Computed values

According to HSE06, Re_Ti in rutile (TiO2) (charge 0, spin 3/2, about D2h symmetry, nucleus: Ti with 6 O at 1.93 to 1.99 Å, 3.57 Å from the atom with the most spin, mean of 4 alike) (remark: hardly checked against measurements for such a metal; much of the isotropic part may be the PAW potential's error; the orbital term is left out, and may be large) has a ⁴⁷Ti hyperfine matrix eigenvalue with the smallest absolute value of -0.52 MHz, a ⁴⁷Ti hyperfine matrix eigenvalue with the second-largest absolute value of -0.80 MHz, a principal value of A(⁴⁷Ti) with the largest magnitude of -1.36 MHz and a core-polarization (CP) term of the ⁴⁷Ti contact hyperfine interaction of 0.55 MHz.